Simulation summary

r²SCAN gives MgRu2B2 (P4/mbm) a plasma frequency of 3.15 eV, a rms Fermi velocity of 3.22 ×10⁵ m/s, a resistivity times mean free path of 18.7 ×10⁻¹⁶ Ω m², a lowest plasma frequency of 2.60 eV, a highest plasma frequency of 4.04 eV and a resistivity times mean free path along best axis of 13.0 ×10⁻¹⁶ Ω m². r2SCAN+U predicts that CsCr2TiO8 (C2/m) has a magnetic moment of 0.1 μB per atom.